CN3Ti4 in No. 166
functional: r2SCAN with the coupling to phonons
γ (r2SCAN): 10.51 mJ/(mol K²)

Be4CdTe5 in No. 82
functional: DD-r2SCANH with spin-orbit coupling
calculated band gap: 2.9 eV

Li2BaSnTe4 in I-42m
functional: HSE06
calculated smallest valence-to-conduction band separation at the same k-point: 1.27 eV
calculated energy gap including spin-orbit interaction: 1.26 eV
ρ: 4.80 g/cm3
E_compound − E_competing phases: -11 meV atom⁻¹

zinc blende magnesium selenide, temperature: 300
functional: Boltzmann equation in PET-MAD, on a structure that the potential relaxed and DFT didn't
wave-like tunneling fraction of κ_L at 300 K from the Boltzmann transport equation with a machine learning potential: 1.00 %
relative contribution of four-phonon processes to the scattering of heat-carrying modes at 300 K, from the Boltzmann transport equation with a machine-learned potential: 15.4 %
thermal-conductivity-weighted median phonon mean free path at 300 K from the BTE with a machine-learning interatomic potential: 81.5 nm
aa component of the lattice thermal conductivity tensor at 300 K (phonon Boltzmann equation, ML interatomic potential): 24.65 W m-1 K-1
lattice thermal conductivity along the b axis at 300 K from the Boltzmann transport equation with a machine-learning potential: 24.65 W m-1 K-1
lattice thermal conductivity κ_L in the c direction at 300 K from the phonon BTE with a machine learning interatomic potential: 24.65 W m-1 K-1

double perovskite Ba2MnMoO6
functional: r2SCAN+U
heat of formation: -2.7 eV/atom

NdTa3O9 in P21/m
functional: r2SCAN+rVV10
heat of formation: -3.3 eV/atom

O5Ti4 in No. 87
functional: r2SCAN
ρ: 5.00 g/cm3
E_compound − E_competing phases: 56 meV atom⁻¹
cohesive energy (E_coh): 6.61 eV/atom
DOS(E_F): 0.39 per eV per atom

AuIrTa6 in No. 200
functional: r2SCAN
ρ: 17.71 g/cm3
E_compound − E_competing phases: 30 meV atom⁻¹
cohesive energy (E_coh): 7.58 eV/atom
DOS(E_F): 0.79 per eV per atom

IrMgY4 in No. 216
functional: r2SCAN
heat of formation: -0.4 eV/atom

Mn11Pd21 in P4/mmm
functional: r2SCAN
absolute ratio of negative- to positive-Grüneisen mode contributions to thermal expansion at 300 K, calculated with r²SCAN: 0.00 %
fully quasi-harmonic mean linear thermal expansivity at T = 300 K computed with r2SCAN: 14.6 10⁻⁶/K

Er2CuGe4O12 in P-1
functional: Boltzmann equation in r2SCAN
off-diagonal fraction κ_OD/κ_L at 300 K (BTE, r2SCAN): 8.50 %
average relative linewidth ⟨Γ/ω⟩ at 300 K from the r2SCAN phonon Boltzmann equation: 1.96 %

Ba3Hf2O7 in No. 139
functional: perturbation theory (r2SCAN)
ion-clamped dielectric constant passed to AMSET: 4.2

(01-1) P2PtSi3 surface in No. 1
functional: r2SCAN
remark: may be polar
γ_surf: 1.4 J m⁻²

NaS2Tl in No. 33
functional: r2SCANh
heat of formation: -0.7 eV/atom

HfSnO4 in Cmmm
functional: HSE06
κ_ph(300 K) along a from HSE06 Boltzmann transport calculations: 28.09 W m-1 K-1
lattice thermal conductivity along the b axis at 300 K from the Boltzmann transport equation with HSE06: 25.51 W m-1 K-1
lattice thermal conductivity along the c axis at 300 K (BTE, HSE06): 47.83 W m-1 K-1
phonon MFP at 50% of cumulative κ_L at 300 K from the HSE06 Boltzmann transport equation: 77.7 nm
average lattice thermal conductivity without isotope scattering at 300 K from the Boltzmann transport equation using HSE06: 34.45 W m-1 K-1
τ_4ph⁻¹/τ_tot⁻¹ for heat-carrying phonons at T = 300 K (HSE06, Boltzmann equation): 3.5 %

(10-2) C6N6O3 surface in No. 4
functional: r2SCAN+rVV10
γ_surf: 0.1 J m⁻²